crystal  space group  method  remark  top zone-centre optical mode [cm-1]
CuSiNS  R3m  PET-MAD-S 1.6 (machine-learned potential)  without LO-TO splitting  1324
Sr4TiGeO8  Cmmm  rigid-ion Morse (force field)  without LO-TO splitting  853